Q: What does HSEsol give for ordered MnS0.4Te0.6 (#160) (same cell size and shape as Zn5S2Te3)?
A: The highest spin magnetic moment among all atomic sites is 4.575 μ_B.

Q: What does r²SCAN+SOC give for NaSmO2 (#141)?
A: The highest spin magnetic moment among all atomic sites is 4.829 μ_B and the magnitude of the largest atomic orbital magnetic moment is 0.641 μ_B.

Task: estimate the hybrid DFT (HSE06) result for Sr2Fe2OSe2F2 (#139) (under 4 GPa pressure).
Answer: highest spin magnetic moment among all atomic sites 3.487 μ_B

Q: What does DFT (LDA) give for Rb2MnI4 (#139)?
A: The highest spin magnetic moment among all atomic sites is 4.646 μ_B.